First-principles data

GaIrTiMg [F-43m]; LDA (remark: doubtful); ⟨ε_∞⟩: 22.15; orientationally averaged refractive index in the long-wavelength limit: 4.706
K3YCl6 [R-3]; GGA-PBEsol; ⟨ε_∞⟩: 2.509; orientationally averaged refractive index in the long-wavelength limit: 1.584; birefringence (n_e − n_o): 0.020
Lu4S5O3 [Cm]; r²SCAN+D4; ⟨ε_∞⟩: 5.433; orientationally averaged refractive index in the long-wavelength limit: 2.331
ZrAgKF6 [P312]; GGA-PBEsol; ⟨ε_∞⟩: 2.160; orientationally averaged refractive index in the long-wavelength limit: 1.470
Cs2CuBrCl6 [I4/mmm]; SG4 (remark: doubtful); ⟨ε_∞⟩: 7.557; orientationally averaged refractive index in the long-wavelength limit: 2.749
Ti4Rh4AsP3 [P-43m]; GGA-PBEsol (remark: doubtful); ⟨ε_∞⟩: 17.80; orientationally averaged refractive index in the long-wavelength limit: 4.219
SnAgFrCl6 [P312]; GGA-PBEsol; ⟨ε_∞⟩: 2.880; orientationally averaged refractive index in the long-wavelength limit: 1.697
Lu2Cu2SrPbSe6 [Amm2]; GGA-PBEsol (remark: doubtful); ⟨ε_∞⟩: 10.22; orientationally averaged refractive index in the long-wavelength limit: 3.196
K4ZnP2 [R-3m]; GGA-PBEsol (remark: doubtful); ⟨ε_∞⟩: 4.733; orientationally averaged refractive index in the long-wavelength limit: 2.175
Al3As2Sb [P6_3mc]; HLE16 (remark: doubtful); ⟨ε_∞⟩: 8.462; orientationally averaged refractive index in the long-wavelength limit: 2.909
Cs2SnBr2Cl2I2 [Fmmm]; GGA-PBEsol (remark: doubtful); ⟨ε_∞⟩: 3.843; orientationally averaged refractive index in the long-wavelength limit: 1.960
ordered Cs0.5K0.5PbBr3 [Amm2]; EV93 (remark: doubtful); ⟨ε_∞⟩: 3.697; orientationally averaged refractive index in the long-wavelength limit: 1.923
ZrMgK2SeS3 [Pm]; GGA-PBEsol (remark: doubtful); ⟨ε_∞⟩: 6.199; orientationally averaged refractive index in the long-wavelength limit: 2.490